Mn1 Rh2 V1 (P4/mmm, no. 123)
functional: r²SCAN
average Bader volume of V: 9.8 Å^3
average Bader volume of Mn: 10.7 Å^3
average Bader volume of Rh: 17.0 Å^3

Mg1 O6 Sc2 V1 (P1, no. 1)
functional: HSE
computed lowest direct bandgap: 3.06 eV